Crystal; Symmetry; Case; Theory; Smallest-magnitude principal value of the ¹⁴N hyperfine tensor [MHz]; Principal component of A(¹⁴N) with the second-largest magnitude [MHz]; A(¹⁴N) principal value (largest in magnitude) [MHz]; Core polarisation term of the ¹⁴N isotropic HFCC [MHz]
wurtzite AlN; P63mc; vacancy–Li complex (Vac_N–Li_Al), charge +2, spin 1/2, about Cs symmetry, nucleus: N with 4 Al at 1.89 to 1.90 Å, 2.9 Å from the atom with the most spin, mean of 2 alike; HSE06; 0.36; 0.40; 8.70; -2.61